Simulation summary

Sc$_{2}$TcCo (Fm$\bar{3}$m, No. 225), (210) surface | r2SCAN+rVV10 | work function Φ: 3.44 eV